Calculated properties

Crystal & Space group & Case & Theory & Remark & Result \\
\hline
CoCu3 & Pm-3m & - & DFT (PBEsol) & - & lowest optical phonon at the zone centre (negative if imaginary) 178.7 cm⁻¹ \\
ordered GaTe0.5Se0.25S0.25 & R3m & - & rVV10 & - & shear modulus (Hill average) 16.77 GPa; Young's modulus (Hill average) 42.31 GPa; elastic constant C11 76.22 GPa; elastic constant C12 21.18 GPa; elastic constant C13 14.09 GPa \\
ScSiGeTaO8 & I-4m2 & under biaxial strain of +2.4% in the (001) plane, other dimensions fixed & DFT (r2SCAN) & - & hole mass (harmonic mean over directions) 2.763 m_e; energy relative to the unstrained cell 16.36 meV/atom; mean in-plane stress, positive in tension 10.05 GPa \\
Hf4WN4 & I4/m & biaxially strained by +3.6% in the (100) plane & MACE-MPA-0 (machine-learned potential) & - & volume 13 Å³ per atom \\
ordered CsAl0.5Ga0.5C2O6 & P-1 & uniaxial strain ε = +1% along [100] & DFT (r2SCAN) & - & volume 13 Å³ per atom \\
Pb2CdSnSe2S2 & Pm & - & MS-B86bl & doubtful: it includes the strain energy of another functional's geometry & formation energy -0.4 eV per atom \\
HfScIr2 & P42/mmc & uniaxial strain ε = +3.6% along [100] & r2SCAN+SOC & - & energy relative to the unstrained cell -5.329 meV/atom; uniaxial stress, positive in tension 1.806 GPa \\
Li5AgCu & Imm2 & - & hybrid DFT (HSE06) & doubtful: it relaxed to a cell whose proportions differ from the given one's by over 8% & density of states within about 0.2 eV of the Fermi level 0.305 states/eV per atom \\
Na2InBiI6 & R3 & biaxially strained by +0.5% in the (0001) plane & mBEEF & - & theoretical band gap 2.0 eV \\
Sc3RhPd2Ga3 & P-62m & - & DFT (PBEsol) & - & volume 17 Å³ per atom \\
LiMgRh8Zn2Ga4 & I4/mmm & - & DFT-LDA & - & density of states within about 0.4 eV of the Fermi level 0.431 states/eV per atom \\
Ru2Co2Cu & I4mm & - & MGGAC & - & net magnetic moment 0.8 μB per atom \\